Computed values

Nd3Os [Pnma, orthorhombic] was studied in r2SCAN, where its Nd–Os nearest-neighbor distance equals 2.82 Å.